Computed values

ordered Ga0.5Al0.5Sb (space group P-4m2) | r2SCAN+rVV10 | density: 4.90 g/cm³ | energy above competing phases: 4 meV/atom | cohesive energy: 3.31 eV/atom
Mg3GaN (space group Pm-3m) | r2SCAN meta-GGA | density: 3.37 g/cm³ | energy above competing phases: 91 meV/atom | cohesive energy: 3.00 eV/atom | states at Fermi level: 0.27 per eV per atom
CsLi7(P2O7)2 (space group P-1) | r2SCAN meta-GGA | density: 2.81 g/cm³ | energy above competing phases: 1 meV/atom | cohesive energy: 5.04 eV/atom
Cd6FeO8 (space group I4/mmm) | r2SCAN meta-GGA | density: 7.14 g/cm³ | energy above competing phases: 32 meV/atom | cohesive energy: 3.51 eV/atom
Hf2BeAl3 (space group R-3m) | r2SCAN meta-GGA | density: 7.72 g/cm³ | energy above competing phases: -1 meV/atom | cohesive energy: 5.04 eV/atom | states at Fermi level: 0.31 per eV per atom
tetragonal SrMoO4 | r2SCAN meta-GGA | density: 4.68 g/cm³ | energy above competing phases: -254 meV/atom | cohesive energy: 5.89 eV/atom [experiment: density 4.662 g/cm³ (298 K)]
CaAu2Si (space group Pnma) | r2SCAN meta-GGA | density: 9.83 g/cm³ | energy above competing phases: 30 meV/atom | cohesive energy: 4.00 eV/atom | states at Fermi level: 0.25 per eV per atom
Zr3NbO (space group Pm-3m) | r2SCAN+rVV10 | density: 7.09 g/cm³ | energy above competing phases: 96 meV/atom | cohesive energy: 6.66 eV/atom | states at Fermi level: 0.54 per eV per atom
Bi23TcTe24Se24 (space group Cm) | r2SCAN+rVV10 | density: 7.26 g/cm³ | energy above competing phases: 72 meV/atom | cohesive energy: 2.90 eV/atom | states at Fermi level: 0.09 per eV per atom
Ba3TiIrO7 (space group Cmcm) | r2SCAN meta-GGA | density: 7.39 g/cm³ | energy above competing phases: 12 meV/atom | cohesive energy: 5.84 eV/atom | states at Fermi level: 0.25 per eV per atom
KSnSb (space group P63mc) | r2SCAN+rVV10 | density: 4.31 g/cm³ | energy above competing phases: -38 meV/atom | cohesive energy: 2.82 eV/atom
Nb3P (space group I-4) | r2SCAN meta-GGA | density: 7.80 g/cm³ | energy above competing phases: 28 meV/atom | cohesive energy: 6.37 eV/atom | states at Fermi level: 0.65 per eV per atom [experiment: Nb3P (P42/n): density 7.875 g/cm³ (X-ray)]
Ag16ScGa7Al8S32 (space group I-4) | r2SCANh | density: 4.22 g/cm³ | energy above competing phases: 12 meV/atom
TiV2N (space group C2221) | r2SCAN meta-GGA | density: 5.62 g/cm³ | energy above competing phases: 108 meV/atom | cohesive energy: 5.61 eV/atom | states at Fermi level: 0.68 per eV per atom
Ba6SrZr(BO3)6 (space group R-3) | r2SCAN+rVV10 | density: 4.89 g/cm³ | energy above competing phases: -8 meV/atom | cohesive energy: 6.60 eV/atom
Lu3SnC (space group Pm-3m) | r2SCAN+rVV10 | density: 10.43 g/cm³ | energy above competing phases: -134 meV/atom | cohesive energy: 5.79 eV/atom | states at Fermi level: 0.40 per eV per atom